Simulation summary

r2SCAN gives BaZrN2 (P4/nmm) a mass per unit volume of 5.83 g/cm3, a decomposition energy (negative if stable) of -136 meV per atom and a cohesive energy of 5.86 eV/atom.

r2SCAN predicts that the potassium calcium phosphide KCaP (P4/nmm) has a mass per unit volume of 1.95 g/cm3, a decomposition energy (negative if stable) of -71 meV per atom and a cohesive energy of 3.08 eV/atom.

r2SCAN gives intermetallic YMn₈Ga₄ (I-4m2) a mass per unit volume of 6.46 g/cm3, a decomposition energy (negative if stable) of 106 meV per atom, a cohesive energy of 3.36 eV/atom and a DOS(E_F) of 1.01 per eV per atom.

r2SCAN predicts that the yttrium aluminum silicide Y₂Al₃Si₂ (C2/m) has a mass per unit volume of 3.92 g/cm3, a decomposition energy (negative if stable) of -3 meV per atom, a cohesive energy of 4.63 eV/atom and a DOS(E_F) of 0.27 per eV per atom.

r²SCAN+rVV10 gives MgHgSeS (R3m) a mass per unit volume of 5.44 g/cm3, a decomposition energy (negative if stable) of 99 meV per atom and a cohesive energy of 2.96 eV/atom.

PBEsol predicts that SnGeO4 (Cmmm) has a mass per unit volume of 6.56 g/cm3 and a decomposition energy (negative if stable) of 46 meV per atom.

r2SCAN predicts that the platinum silicide Pt₂Si₃ (C2/c) (no spin) has a mass per unit volume of 9.86 g/cm3, a cohesive energy of 5.61 eV/atom and a DOS(E_F) of 0.229 per eV per atom.

r2SCAN gives the manganese cobalt germanide Mn₆Co₅Ge (Pmmm) a mass per unit volume of 8.06 g/cm3, a decomposition energy (negative if stable) of 46 meV per atom, a cohesive energy of 4.10 eV/atom and a DOS(E_F) of 0.33 per eV per atom.

r²SCAN+U+rVV10 gives the gadolinium copper oxide Gd₃CuO₆ (P-1) a mass per unit volume of 7.94 g/cm3 and a decomposition energy (negative if stable) of 22 meV per atom.

r2SCAN predicts that the gallium oxide GaO (Imm2) has a mass per unit volume of 4.65 g/cm3, a decomposition energy (negative if stable) of 37 meV per atom and a cohesive energy of 4.57 eV/atom.

r2SCAN predicts that Ni2HfSi (P63/mmc) has a mass per unit volume of 10.00 g/cm3, a decomposition energy (negative if stable) of 40 meV per atom, a cohesive energy of 5.86 eV/atom and a DOS(E_F) of 0.65 per eV per atom.

r2SCAN gives C11b MoSi₂ a mass per unit volume of 6.30 g/cm3, a decomposition energy (negative if stable) of -149 meV per atom, a cohesive energy of 5.46 eV/atom and a DOS(E_F) of 0.07 per eV per atom. Experiment gives it a density of 6.23 g/cm³ (powder).

r2SCAN gives Sr₂Ca₂P₂O (I4/mmm) a mass per unit volume of 3.37 g/cm3, a decomposition energy (negative if stable) of -78 meV per atom and a cohesive energy of 4.41 eV/atom.

r2SCAN predicts that Co21Ga2B6 (Fm-3m) has a mass per unit volume of 8.53 g/cm3, a decomposition energy (negative if stable) of 33 meV per atom, a cohesive energy of 5.01 eV/atom and a DOS(E_F) of 0.89 per eV per atom.

r2SCAN predicts that the iron aluminum silicide FeAl₃Si₂ (Pbcn) has a mass per unit volume of 3.76 g/cm3, a decomposition energy (negative if stable) of 16 meV per atom, a cohesive energy of 4.28 eV/atom and a DOS(E_F) of 0.29 per eV per atom.

r2SCAN gives InOF (Fddd) a mass per unit volume of 6.57 g/cm3, a decomposition energy (negative if stable) of -23 meV per atom and a cohesive energy of 4.32 eV/atom. As measured, InOF (Fddd) has a density of 6.6 g/cm³.

r²SCAN+rVV10 gives intermetallic AcAg₂Bi₂ (P4/nmm) a mass per unit volume of 10.21 g/cm3, a cohesive energy of 3.44 eV/atom and a DOS(E_F) of 0.224 per eV per atom.

r2SCAN gives the chromium titanium telluride CrTiTe₄ (C2/m) a mass per unit volume of 6.05 g/cm3, a decomposition energy (negative if stable) of 16 meV per atom, a cohesive energy of 3.46 eV/atom and a DOS(E_F) of 0.36 per eV per atom.

r2SCAN gives AcB6 (Pm-3m) a mass per unit volume of 6.53 g/cm3, a decomposition energy (negative if stable) of -264 meV per atom, a cohesive energy of 6.42 eV/atom and a DOS(E_F) of 0.10 per eV per atom.

r2SCAN gives intermetallic Fe₂Co₃Al (Cmmm) a mass per unit volume of 7.64 g/cm3, a decomposition energy (negative if stable) of 15 meV per atom, a cohesive energy of 4.84 eV/atom and a DOS(E_F) of 0.17 per eV per atom.

r²SCAN+U predicts that the zinc chromium fluoride ZnCrF₅ (C2/c) has a mass per unit volume of 4.19 g/cm3 and a decomposition energy (negative if stable) of 58 meV per atom.

r2SCAN predicts that intermetallic Sc₃Tl₄ (R-3) has a mass per unit volume of 9.59 g/cm3, a decomposition energy (negative if stable) of 48 meV per atom, a cohesive energy of 3.17 eV/atom and a DOS(E_F) of 0.70 per eV per atom.

r2SCAN gives Hf3Ga5 (Cmcm) a mass per unit volume of 10.69 g/cm3, a decomposition energy (negative if stable) of 16 meV per atom, a cohesive energy of 4.71 eV/atom and a DOS(E_F) of 0.34 per eV per atom.

r2SCAN predicts that B1 RbF has a mass per unit volume of 3.88 g/cm3 and a cohesive energy of 3.68 eV/atom. When it is measured, the density is 3.843 g/cm³ (rock salt, 300 K, X-ray density) and the cohesive energy is 710 kJ/mol (atomization energy of the solid, per formula unit).

r2SCAN predicts that Mn2FeGe3 (Cmmm) has a mass per unit volume of 7.14 g/cm3, a decomposition energy (negative if stable) of 54 meV per atom, a cohesive energy of 3.87 eV/atom and a DOS(E_F) of 0.38 per eV per atom.

r2SCAN predicts that Ta2V3Si (P63/mmc) has a mass per unit volume of 10.32 g/cm3, a decomposition energy (negative if stable) of 36 meV per atom, a cohesive energy of 6.14 eV/atom and a DOS(E_F) of 0.90 per eV per atom.

r2SCAN predicts that Zr5Pb3O (P63/mcm) has a mass per unit volume of 9.84 g/cm3, a decomposition energy (negative if stable) of 39 meV per atom, a cohesive energy of 5.32 eV/atom and a DOS(E_F) of 0.60 per eV per atom.

r²SCAN+U gives the vanadium oxide V₂O₃ (Ibca) a mass per unit volume of 4.78 g/cm3 and a decomposition energy (negative if stable) of -46 meV per atom. In experiments on V2O3 (R-3c), the density is 4.87 g/cm³ (293 K).

r2SCAN predicts that intermetallic TaIrBe (Pnma) has a mass per unit volume of 15.87 g/cm3, a decomposition energy (negative if stable) of 58 meV per atom, a cohesive energy of 6.92 eV/atom and a DOS(E_F) of 0.45 per eV per atom.

r2SCAN gives LiCaAlN2 (P21/c) a mass per unit volume of 2.98 g/cm3, a decomposition energy (negative if stable) of -23 meV per atom and a cohesive energy of 4.59 eV/atom.

r2SCAN gives Co2InGe (Fm-3m) a mass per unit volume of 9.36 g/cm3, a decomposition energy (negative if stable) of 257 meV per atom, a cohesive energy of 3.73 eV/atom and a DOS(E_F) of 0.36 per eV per atom.

r2SCAN gives the calcium rhodium boride Ca₂Rh₅B₄ (Fmmm) a mass per unit volume of 7.08 g/cm3, a decomposition energy (negative if stable) of 4 meV per atom, a cohesive energy of 5.80 eV/atom and a DOS(E_F) of 0.38 per eV per atom.